First-principles data

r²SCAN+rVV10 run on non-polar orthorhombic (Pbcn) HfO2 with W on 12.5% of the cation sites and charge-compensating vacancies on 6.25% of the cation sites, stress-free, one quasi-random Hf26W4O64 cell finished: average QTAIM atomic charge of W = 3.12 e, average QTAIM atomic charge of Hf = 2.73 e, average QTAIM atomic charge of O = -1.30 e
DFT (r2SCAN) run on WSi2 (No. 139) finished: average Bader atomic charge, W = 0.10 e, average Bader atomic charge, Si = -0.05 e
DFT (r2SCAN) run on W2C (No. 162) finished: average Bader atomic charge, W = 0.89 e, average Bader atomic charge, C = -1.78 e
r²SCAN+rVV10 run on W-doped polar orthorhombic (Pca2_1) Hf0.5Zr0.5O2 with W on 6.25% of the cation sites and compensating vacancies on 3.12% of the cation sites, stress-free, one quasi-random Zr15Hf14W2O64 cell finished: average QTAIM atomic charge of W = 3.13 e, average QTAIM atomic charge of Hf = 2.73 e, average QTAIM atomic charge of Zr = 2.69 e, average QTAIM atomic charge of O = -1.32 e
DFT (r2SCAN) run on random bcc W0.75Ta0.25 alloy finished: mean q_Bader(W) = -0.21 e, mean q_Bader(Ta) = 0.64 e
r²SCAN+rVV10 run on W-doped polar orthorhombic (Pca2_1) Hf0.5Zr0.5O2 with W on 12.5% of the cation sites and compensating vacancies on 6.25% of the cation sites, stress-free, one quasi-random Zr14Hf12W4O64 cell (remark: the polar phase is strongly distorted) finished: average QTAIM atomic charge of W = 3.15 e, average QTAIM atomic charge of Hf = 2.73 e, average QTAIM atomic charge of Zr = 2.69 e, average QTAIM atomic charge of O = -1.30 e